Simulation summary

Q: What does PBEsol give for Se substituting for S (next to 2 Sc and 2 Zr) in ZrSc₂As₂S₂ (Pmmm, orthorhombic) (substituted fraction x = 1/8)?
A: The density of states within about 0.4 eV of the Fermi level is 0.359 states/eV per atom.

Task: estimate the RPBE result for a neutral vacancy on the As sublattice in In₂NAs (P4̄m2, tetragonal) (supercell of 32 atoms) (remark: doubtful).
Answer: density of states within about 0.4 eV of the Fermi level 0.169 states/eV per atom

Q: What does r2SCAN give for Pd substituting for Cu (next to 2 Al, 5 Cu and 5 Ru) in Al₃Cu₄Ru₃ (Pm, monoclinic) (Pd doping level: 12.5%)?
A: The density of states within about 0.4 eV of the Fermi level is 0.557 states/eV per atom.

Task: estimate the GFN1-xTB (tight binding) result for Nb₃WS₇Se (P3m1, trigonal).
Answer: density of states within about 0.4 eV of the Fermi level 0.763 states/eV per atom

Task: estimate the PBEsol result for S substituting for C in Hf₂CSn MAX phase (substituted fraction x = 1/8) (remark: doubtful).
Answer: density of states within about 0.4 eV of the Fermi level 0.329 states/eV per atom

Q: What does PBE give for a neutral Al vacancy (site 3 of 3) in MoAl5 (P6322) (36-atom cell)?
A: The density of states within about 0.4 eV of the Fermi level is 0.302 states/eV per atom.

Task: estimate the PBEsol+SOC result for In substituting for Pb in Pb₃Na (Pm3̄m, cubic) (In doping level: 16.7%).
Answer: density of states within about 0.4 eV of the Fermi level 0.444 states/eV per atom

Q: What does AM05 give for Zr2Ti2GaAl3 (P2/m)?
A: The density of states within about 0.4 eV of the Fermi level is 0.808 states/eV per atom.

Q: What does BLYP give for a neutral vacancy on the Ta sublattice (8-fold site) in hexagonal Ta₅Si₃ (P6₃/mcm, hexagonal) (supercell of 32 atoms)?
A: The density of states within about 0.4 eV of the Fermi level is 0.666 states/eV per atom.

Task: estimate the PBEsol result for MoZrN₂ (P6̄m2, hexagonal).
Answer: density of states within about 0.4 eV of the Fermi level 0.513 states/eV per atom

Q: What does PBE give for Al₃NiRu₂ (Cmmm, orthorhombic)?
A: The density of states within about 0.4 eV of the Fermi level is 0.308 states/eV per atom.

Q: What does r2SCAN give for Hf2CN (Pm)?
A: The density of states within about 0.4 eV of the Fermi level is 0.208 states/eV per atom.

Task: estimate the r2SCAN result for B substituting for C in Si₂CGe (P4̄m2, tetragonal) (B doping level: 25%).
Answer: density of states within about 0.4 eV of the Fermi level 0.201 states/eV per atom

Q: What does PBE give for Mn substituting for Ni (next to 3 Ag, 1 Cu, 6 Ni and 4 Sn) in Sn₂CuAgNi₄ (R3̄m, rhombohedral) (Mn doping level: 25%)?
A: The density of states within about 0.4 eV of the Fermi level is 0.636 states/eV per atom, the spin polarisation near the Fermi level is -22.06 %, the net spin moment of the cell is 3.753 μB and the largest spin moment on one atom is 3.452 μB.

Q: What does LDA give for body-centered cubic Na?
A: The density of states within about 0.4 eV of the Fermi level is 0.438 states/eV per atom, the shear modulus (Hill average) is 3.26 GPa, the Young's modulus (Hill average) is 8.74 GPa, the elastic constant C11 is 10.39 GPa, the elastic constant C12 is 8.33 GPa and the elastic constant C44 is 6.71 GPa.
Experimentally, it has a shear modulus of 2.53 GPa, a Young's modulus of 6.8 GPa (bcc), a C11 of 7.39 GPa (single crystal, 299 K, low reliability), a C12 of 6.24 GPa (single crystal, 299 K, adiabatic) and a C44 of 4.19 GPa (single crystal, 299 K, low reliability).

Task: estimate the r2SCAN result for IrCaO₃ (Cmcm, orthorhombic).
Answer: density of states within about 0.4 eV of the Fermi level 0.323 states/eV per atom and spin polarisation near the Fermi level -35.94 %